Simulation summary

- Mo₂RuNi, film, in (100) orientation,, ~8 Å thick ({110} of the parent tetragonal lattice): GGA-PBEsol vacuum work function 4.55 eV